First-principles data

Compound  Symmetry  System  Functional  Remark  Lattice thermal conductivity along b at 300 K by the Boltzmann equation in r2SCAN, with one element's mass changed [W/(m K)]  Lattice thermal conductivity along c at 300 K by the Boltzmann equation in r2SCAN, with one element's mass changed [W/(m K)]
Cs₄FeGa₃S₈  P1  temperature: 300, mass of: Cs, mass: 23.0  Boltzmann equation in r2SCAN, with Cs's mass set to 23  without scattering by spins  0.65  0.61